Calculated properties

According to r2SCAN, monoclinic O4PtSn (P2/m, monoclinic) has a formation enthalpy of -1.24 eV per atom.